compound & space group & theory & remark & formation enthalpy [eV/atom] \\
\hline
trigonal Al2CuPd & P-3m1, no. 164 & r2SCAN meta-GGA & doubtful: it includes the strain energy of another functional's geometry & -0.30 \\
monoclinic C3GePb2 & C2/m, no. 12 & SCAN & doubtful: it includes the strain energy of another functional's geometry & 1.01 \\
Mo3ReS6Se2 & P-6m2 & PBE+D3(BJ) & - & -0.77 \\
ScCdInO4 & R3m & MACE-MPA-0+D3(BJ) (machine-learned potential) & - & -2.27 \\